Simulation summary

- HfMoSn2S8 (C2/m), at 1 GPa: HSE03 V/N 22.7 Å³ per atom
- tetragonal CaScSb (P4/nmm, #129): HSE V/N 27.1 Å³ per atom
- delafossite PtCoO2, at 15 GPa: SevenNet-l3i5 (machine-learned potential) V/N 10.3 Å³ per atom
- FrRuF6 (R-3m): r²SCAN V/N 19.4 Å³ per atom
- Pb2Fe2OS2F2 (I4/mmm), at 6 GPa: GGA-PBEsol V/N 14.5 Å³ per atom
- monoclinic CuGeSiP3 (Cm, #8): optB88-vdW V/N 19.3 Å³ per atom
- tetragonal Y2ScInN4 (P4/mmm, #123), +3% biaxial strain in the (001) plane: MACE-MPA-0 (machine-learned potential) V/N 14.2 Å³ per atom
- monoclinic Zn4SeS2Te (Cm, #8): HSE V/N 22.9 Å³ per atom
- tetragonal In4AlN5 (I-4m2, #119): GFN1-xTB (tight binding) V/N 16.2 Å³ per atom
- monoclinic TlIn4Cl2Br3 (C2/m, #12): r²SCAN V/N 34.9 Å³ per atom
- ZnSiN2 (R3m), at 15 GPa: rev-vdW-DF2 V/N 9.9 Å³ per atom
- CaYIr4 (F-43m), +3% biaxial strain in the (001) plane: HSE V/N 18.2 Å³ per atom
- orthorhombic V2CrCo6Al3 (Immm, #71): PET-OMat-S (machine-learned potential) V/N 11.8 Å³ per atom
- rhombohedral BaSrF2 (R-3m, #166), -1.5% biaxial strain in the (0001) plane: r²SCAN V/N 27.9 Å³ per atom
- rhombohedral V3Mo2 (R-3m, #166), at 12 GPa: r²SCAN V/N 13.4 Å³ per atom
- trigonal SrMgZn2Ge2 (P-3m1, #164), -0.8% biaxial strain in the (0001) plane: r2SCAN+rVV10 V/N 20.3 Å³ per atom